| formula | symmetry | case | experiment | functional | remark | result |
|---|---|---|---|---|---|---|
| TlBiS$_2$ | R-3m | - | - | r2SCAN+rVV10, corrected for spin-orbit coupling | - | ΔH$_f$ -0.4 eV per atom |
| diopside (CaMgSi$_2$O$_6$) | C2/c | - | refractive index = 1.67 (diopside, at 589 nm, anisotropic crystal), size of the birefringence = 0.03 (diopside, at 589 nm) | HSE06+D3 | of the electrons alone, at long wavelengths | refractive index 1.67; birefringence Δn 0.0337 |
| xenotime YPO$_4$ | I4$_1$/amd | at the r2SCAN geometry | band gap = 8.1 eV | G₀W₀@r2SCAN, plus r2SCAN's shift by spin-orbit coupling | - | theoretical minimum direct energy gap 9.29 eV |
| SrCd$_2$Sb$_2$ | P-3m1 | - | - | rVV10 | - | ΔH$_f$ -0.5 eV per atom |